wurtzite AlN with Hf on 6.25% of the cation sites and compensating vacancies on 2.08% of the cation sites, (0001) film at -3% biaxial strain, one quasi-random Al44Hf3N48 cell, uniform polarization reversal through the layered hexagonal structure | HSE06 on r2SCAN+rVV10 geometries (remark: not checked against measurements) | activation barrier for ferroelectric switching 575.3 meV per formula unit
polar Pca2₁ Hf₀.₇₅Zr₀.₂₅O₂ containing Sc on 12.5% of cation sites together with compensating O-site vacancies on 3.12% of O sites, zero stress, one Hf₂₁Zr₇Sc₄O₆₂ SQS supercell, coherent switching path through the t-phase | DFT-PBEsol (remark: not checked against measurements) | activation barrier for ferroelectric switching 25.8 meV per formula unit | E_reversed − E_initial (dopants fixed in place) 5.8 meV per formula unit | P_s = ΔP/2 along the c axis 42.9 μC cm⁻²
Ca,Nb-codoped polar orthorhombic HfO₂ (Pca2₁) with 6.25% Ca and 12.5% Nb on the cation sites, stress-free, single Hf₂₆Nb₄Ca₂O₆₄ special quasirandom structure, collective polarization reversal through the Pbcm intermediate with oxygen crossing the cation planes | DFT-r2SCAN (remark: not checked against measurements) | activation barrier for ferroelectric switching 158.7 meV per formula unit | E_reversed − E_initial (dopants fixed in place) 2.6 meV per formula unit | P_s = ΔP/2 along the c axis 70.9 μC cm⁻²
Ba,W-codoped polar orthorhombic ZrO₂ (Pca2₁) with 3.12% Ba and 3.12% W on the cation sites, no applied stress, Zr₃₀BaWO₆₄ quasirandom supercell (one configuration), homogeneous reversal via polar-spacer layer interchange | DFT-r2SCAN (remark: not checked against measurements) | activation barrier for ferroelectric switching 24.8 meV per formula unit | E_reversed − E_initial (dopants fixed in place) -0.9 meV per formula unit | P_s = ΔP/2 along the c axis 46.4 μC cm⁻²
polar Pca2₁ Hf₀.₅Zr₀.₅O₂ containing Sc on 12.5% of cation sites together with compensating O-site vacancies on 3.12% of O sites, (111) thin film, in-plane biaxial strain 0%, one Hf₁₄Zr₁₄Sc₄O₆₂ quasirandom supercell, homogeneous ferroelectric switching along the Pbcm path in which O²⁻ penetrates the cation planes | DFT-PBEsol (remark: not checked against measurements) | activation barrier for ferroelectric switching 174.9 meV per formula unit | E_reversed − E_initial (dopants fixed in place) 14.4 meV per formula unit | P_s = ΔP/2 along the c axis 72.6 μC cm⁻²
La,Ce-codoped polar orthorhombic (Pca2_1) Hf₀.₅Zr₀.₅O₂ with La on 6.25% and Ce on 3.12% of the cation sites and compensating vacancies on 1.56% of the O sites, stress-free, single Zr₁₅Hf₁₄La₂CeO₆₃ special quasirandom structure, collective polarization reversal through the Pbcm intermediate with oxygen crossing the cation planes | DFT-PBEsol (remark: not checked against measurements) | activation barrier for ferroelectric switching 137.8 meV per formula unit | E_reversed − E_initial (dopants fixed in place) 0.2 meV per formula unit | P_s = ΔP/2 along the c axis 68.8 μC cm⁻²
wurtzite Al₀.₇₅Sc₀.₂₅N with silicon substituted on 6.25% of cation sites and a compensating cation-vacancy concentration of 2.08% of cation sites, (0001)-oriented film at -3% epitaxial strain, biaxial, one Al₃₂Sc₁₂Si₃N₄₈ special quasirandom structure, uniform switching through the hexagonal layered (h-BN-type) phase | DFT (LDA) (remark: not checked against measurements) | activation barrier for ferroelectric switching 458.9 meV per formula unit | E_reversed − E_initial (dopants fixed in place) -3.3 meV per formula unit | P_s = ΔP/2 along the c axis 133.9 μC cm⁻²
polar orthorhombic (Pca21) Hf0.5Zr0.5O2 with La on 12.5% of the cation sites and compensating vacancies on 3.12% of the O sites, (001) film at +2% biaxial strain, one quasi-random Hf14Zr14La4O62 cell, uniform polarization reversal with oxygen crossing the cation planes, through Pbcm | DFT-r2SCAN (remark: not checked against measurements; the polar phase is strongly distorted; includes an atom's hop to another site) | activation barrier for ferroelectric switching 175.6 meV per formula unit | E_reversed − E_initial (dopants fixed in place) 44.2 meV per formula unit | P_s = ΔP/2 along the c axis 79.2 μC cm⁻²
wurtzite-structure AlN containing 8.33 at.% zinc and 8.33 at.% zirconium relative to total cations, (0001)-oriented film at +1% epitaxial strain, biaxial, one Al₄₀Zn₄Zr₄N₄₈ special quasirandom structure, uniform switching through the hexagonal layered (h-BN-type) phase | r2SCAN+rVV10 (remark: not checked against measurements) | activation barrier for ferroelectric switching 292.0 meV per formula unit | E_reversed − E_initial (dopants fixed in place) -0.3 meV per formula unit | P_s = ΔP/2 along the c axis 120.0 μC cm⁻²
wurtzite ZnO doped with 8.33% Ca on the cation sites, (0001)-oriented film at 0% epitaxial strain, biaxial, one Zn₄₄Ca₄O₄₈ special quasirandom structure, uniform switching through the hexagonal layered (h-BN-type) phase | DFT-PBEsol (remark: not checked against measurements) | activation barrier for ferroelectric switching 217.2 meV per formula unit | E_reversed − E_initial (dopants fixed in place) 0.0 meV per formula unit | P_s = ΔP/2 along the c axis 81.4 μC cm⁻²
Ba,W-codoped polar orthorhombic Hf₀.₅Zr₀.₅O₂ (Pca2₁) with 6.25% Ba and 6.25% W on the cation sites, fully relaxed, one Hf₁₄Zr₁₄Ba₂W₂O₆₄ SQS, lowest unconstrained polarization switching pathway found for 32 f.u. | DFT-PBEsol (remark: not checked against measurements) | activation barrier for ferroelectric switching 5.8 meV per formula unit
polar Pca2₁ HfO₂ containing Er on 6.25% of cation sites together with compensating O-site vacancies on 1.56% of O sites, (001) thin film, in-plane biaxial strain +2%, one Hf₃₀Er₂O₆₃ quasirandom supercell, homogeneous ferroelectric switching along the Pbcm path in which O²⁻ penetrates the cation planes | DFT (LDA) (remark: not checked against measurements) | activation barrier for ferroelectric switching 158.0 meV per formula unit | E_reversed − E_initial (dopants fixed in place) 3.2 meV per formula unit | P_s = ΔP/2 along the c axis 67.6 μC cm⁻²
polar orthorhombic (Pca21) ZrO2 with Sn on 6.25% of the cation sites, (001) film at -2% biaxial strain, one quasi-random Zr30Sn2O64 cell, uniform polarization reversal through the tetragonal structure | DFT-PBEsol (remark: not checked against measurements) | activation barrier for ferroelectric switching 41.9 meV per formula unit | E_reversed − E_initial (dopants fixed in place) 0.7 meV per formula unit | P_s = ΔP/2 along the c axis 59.7 μC cm⁻²
polar orthorhombic (Pca21) Hf₀.₅Zr₀.₅O₂, (011) film, +3% biaxial strain, Hf₁₆Zr₁₆O₆₄ SQS cell, homogeneous polarization switching with polar and spacer layers interchanged | DFT-PBEsol (remark: not checked against measurements) | activation barrier for ferroelectric switching 33.2 meV per formula unit | P_s = ΔP/2 along the c axis 45.2 μC cm⁻²
wurtzite-structure AlN containing 4.17 at.% strontium and 4.17 at.% hafnium relative to total cations, fully relaxed, one Al₄₄Sr₂Hf₂N₄₈ SQS, lowest unconstrained polarization switching pathway found for 48 f.u. | DFT-PBEsol (remark: not checked against measurements) | activation barrier for ferroelectric switching 75.6 meV per formula unit
wurtzite-structure AlN containing 25 at.% beryllium and 25 at.% germanium relative to total cations, fully relaxed, one Al₂₄Be₁₂Ge₁₂N₄₈ SQS, lowest unconstrained polarization switching pathway found for 48 f.u. | DFT-PBEsol (remark: not checked against measurements) | activation barrier for ferroelectric switching 90.4 meV per formula unit
polar orthorhombic ZrO₂ (Pca2₁) with N on 3.12% of anion sites, charge-compensated by vacancies on 1.56% of O sites, (001) film at +2% biaxial strain, Zr32O61N2 cell, lowest unconstrained path found for polarization reversal in 32 formula units | DFT-PBEsol (remark: not checked against measurements; the path passes a structure below both polar states) | activation barrier for ferroelectric switching 15.1 meV per formula unit
polar Pca2₁ HfO₂ containing In on 6.25% of cation sites together with compensating O-site vacancies on 1.56% of O sites, (001) film, -2% biaxial strain, Hf₃₀In₂O₆₃ SQS cell, homogeneous polarization switching with polar and spacer layers interchanged | DFT-r2SCAN (remark: not checked against measurements) | activation barrier for ferroelectric switching 70.5 meV per formula unit | E_reversed − E_initial (dopants fixed in place) 12.6 meV per formula unit | P_s = ΔP/2 along the c axis 54.3 μC cm⁻²
polar Pca2₁ Hf₀.₅Zr₀.₅O₂ containing Ba on 6.25% of cation sites together with compensating O-site vacancies on 3.12% of O sites, (001) thin film, in-plane biaxial strain -2%, one Hf₁₅Zr₁₅Ba₂O₆₂ quasirandom supercell, homogeneous ferroelectric switching along the Pbcm path in which O²⁻ penetrates the cation planes | DFT (LDA) (remark: not checked against measurements) | activation barrier for ferroelectric switching 118.2 meV per formula unit | E_reversed − E_initial (dopants fixed in place) -0.7 meV per formula unit | P_s = ΔP/2 along the c axis 58.9 μC cm⁻²
polar orthorhombic (Pca21) Hf0.25Zr0.75O2 with Si on 3.12% of the cation sites, stress-free, one quasi-random Zr24Hf7SiO64 cell, uniform polarization reversal with the polar and spacer layers swapping roles | DFT-PBEsol (remark: not checked against measurements; another path to the same state is lower) | activation barrier for ferroelectric switching 77.3 meV per formula unit
polar Pca2₁ Hf₀.₅Zr₀.₅O₂ containing Ba on 3.12% of cation sites together with compensating O-site vacancies on 1.56% of O sites, (001) film, +1% biaxial strain, Zr₁₆Hf₁₅BaO₆₃ SQS cell, homogeneous polarization switching with polar and spacer layers interchanged | DFT-r2SCAN (remark: not checked against measurements) | activation barrier for ferroelectric switching 27.8 meV per formula unit | E_reversed − E_initial (dopants fixed in place) 20.1 meV per formula unit | P_s = ΔP/2 along the c axis 43.2 μC cm⁻²
polar orthorhombic (Pca21) Hf0.5Zr0.5O2 with C on 3.12% of the anion sites and compensating vacancies on 3.12% of the O sites, stress-free, one quasi-random Hf16Zr16C2O60 cell, uniform polarization reversal with the polar and spacer layers swapping roles | HSE06 on r2SCAN+rVV10 geometries (remark: not checked against measurements) | activation barrier for ferroelectric switching 49.3 meV per formula unit
wurtzite-structure GaN containing 25 at.% zinc and 8.33 at.% molybdenum relative to total cations, fully relaxed, one Ga₃₂Zn₁₂Mo₄N₄₈ SQS, lowest unconstrained polarization switching pathway found for 48 f.u. | DFT-PBEsol (remark: not checked against measurements; an electronic state is unsure; a structure has almost no gap, so the k-mesh may be too coarse) | activation barrier for ferroelectric switching 94.1 meV per formula unit
wurtzite-structure ZnO containing 16.7 at.% lithium and 16.7 at.% indium relative to total cations, zero stress, single Zn₃₂Li₈In₈O₄₈ SQS, homogeneous polarization switching via the nonpolar h-BN-like phase | DFT-PBEsol (remark: not checked against measurements) | activation barrier for ferroelectric switching 56.4 meV per formula unit | E_reversed − E_initial (dopants fixed in place) -0.4 meV per formula unit | P_s = ΔP/2 along the c axis 77.9 μC cm⁻²
wurtzite GaN with Sr on 8.33% of the cation sites and Si on 8.33% of the cation sites, stress-free, one quasi-random Ga40Sr4Si4N48 cell, lowest unconstrained path found for polarization reversal in 48 formula units | HSE06 on r2SCAN+rVV10 geometries (remark: not checked against measurements) | activation barrier for ferroelectric switching 84.1 meV per formula unit
polar orthorhombic (Pca21) HfO2 with Sr on 6.25% of the cation sites and Nb on 12.5% of the cation sites, stress-free, one quasi-random Hf26Nb4Sr2O64 cell, uniform polarization reversal with the polar and spacer layers swapping roles | DFT-PBEsol (remark: not checked against measurements) | activation barrier for ferroelectric switching 53.5 meV per formula unit | E_reversed − E_initial (dopants fixed in place) 5.0 meV per formula unit | P_s = ΔP/2 along the c axis 51.5 μC cm⁻²
polar Pca2₁ HfO₂ containing Sc on 12.5% of cation sites together with compensating O-site vacancies on 3.12% of O sites, (111) film, +2% biaxial strain, Hf₂₈Sc₄O₆₂ SQS cell, homogeneous polarization switching with polar and spacer layers interchanged | DFT-PBEsol (remark: not checked against measurements) | activation barrier for ferroelectric switching 47.9 meV per formula unit | E_reversed − E_initial (dopants fixed in place) 26.5 meV per formula unit | P_s = ΔP/2 along the c axis 42.3 μC cm⁻²
polar Pca2₁ HfO₂ containing Gd on 6.25% of cation sites together with compensating O-site vacancies on 1.56% of O sites, biaxially strained (-1%) (111) film, single Hf₃₀Gd₂O₆₃ SQS, coherent polarization reversal through the tetragonal structure | DFT-PBEsol (remark: not checked against measurements) | activation barrier for ferroelectric switching 65.0 meV per formula unit | E_reversed − E_initial (dopants fixed in place) 23.3 meV per formula unit | P_s = ΔP/2 along the c axis 51.1 μC cm⁻²
polar Pca2₁ ZrO₂ containing Nd on 6.25% of cation sites together with compensating O-site vacancies on 1.56% of O sites, (111) film, in-plane biaxial strain -2%, a single quasi-random Zr₃₀Nd₂O₆₃ configuration, best (lowest) unconstrained path found for reversing P in 32 f.u. | HSE06 on r2SCAN+rVV10 geometries (remark: not checked against measurements) | activation barrier for ferroelectric switching 27.6 meV per formula unit
polar orthorhombic (Pca21) HfO2 with Mg on 6.25% of the cation sites and Ta on 12.5% of the cation sites, stress-free, one quasi-random Hf26Ta4Mg2O64 cell, uniform polarization reversal through the tetragonal structure | DFT (LDA) (remark: not checked against measurements; the tetragonal structure is distorted) | activation barrier for ferroelectric switching 70.9 meV per formula unit | E_reversed − E_initial (dopants fixed in place) -6.9 meV per formula unit | P_s = ΔP/2 along the c axis 56.0 μC cm⁻²
polar orthorhombic (Pca21) ZrO2 with Zn on 3.12% of the cation sites and compensating vacancies on 1.56% of the O sites, (111) film at 0% biaxial strain, one quasi-random Zr31ZnO63 cell, lowest unconstrained path found for polarization reversal in 32 formula units | DFT-PBEsol (remark: not checked against measurements) | activation barrier for ferroelectric switching 24.2 meV per formula unit
wurtzite GaN with Sr on 16.7% of the cation sites and Ge on 16.7% of the cation sites, stress-free, one quasi-random Ga32Sr8Ge8N48 cell, lowest unconstrained path found for polarization reversal in 48 formula units | DFT-PBEsol (remark: not checked against measurements) | activation barrier for ferroelectric switching 68.8 meV per formula unit